Calculated properties

According to rev-vdW-DF2, an ordered monolayer of the sulfonic acid C18H38O3S (R-SO3H → RSO3* + H*, R = octadecyl, H* on a surface anion) on bare hexagonal La$_{2}$O$_{3}$(0001) (coverage 2.99 molecules nm⁻², 2 per surface cell) (remark: this kind of calculation missed its lab check; includes a rearrangement of the surface) has a monolayer thickness (top atom of the uncoated surface to top atom of the molecules, excluding H) of 14.4 Å.
According to DD-PBE0 on HSE06 geometries, Ni on Sn's site in rutile SnO2 [P42/mnm] (charge -2, spin 1, about D2h symmetry, nucleus: Sn with 6 O at 2.01 to 2.09 Å, 3.68 Å from the atom with the most spin, mean of 4 alike) has a N↑ − N↓ in the atom's Voronoi cell of 0.002 electrons.
At the r²SCAN level, zirconium solute at the Σ3[1-10](112) symmetrical tilt grain boundary in body-centered cubic tungsten (optimal segregation site, A = 0.74 nm² per solute atom) shows a closest Zr-W separation at the solute atom of 2.80 Å, a Bader charge of the zirconium solute of 1.34 e, a Hirshfeld spin moment of the Zr solute of 0.00 μ_B and a Voronoi volume of the Zr solute of 17.3 Å³.
At the r2SCAN + defect scattering theory level, N in an interstitial position next to a vacancy on the Zr sublattice in cubic zirconium trialuminide (Al$_{3}$Zr) [Pm-3m] (remark: not checked against measurements) shows a Δρ$_{0}$/c in the dilute limit of 20.5 μΩ cm per at.%.